| compound | space group | functional | remark | result |
|---|---|---|---|---|
| ordered Na0.75Li0.25O | Cm, No. 8 | TASK | doubtful | harmonic mean of the directional hole effective masses 5.802 m0 |
| Cs2GeF2Br3Cl | Fmm2, No. 42 | DFT-r2SCAN | doubtful | harmonic mean of the directional hole effective masses 1.146 m0 |
| Sr2SeH2 | C2/m, No. 12 | DFT-PBEsol | doubtful: it relaxed to a cell whose proportions differ from the given one's by over 8% | harmonic mean of the directional hole effective masses 0.892 m0 |
| Cd2Zn3HgS3Se3 | Cm, No. 8 | DFT-r2SCAN | - | harmonic mean of the directional hole effective masses 0.286 m0; median of the optical transition energies 5.761 eV; ΔH_mix relative to Cd2Hg4S3Se3 (Cm) and Cd2Zn4S3Se3 (Cm) 4.039 meV per atom |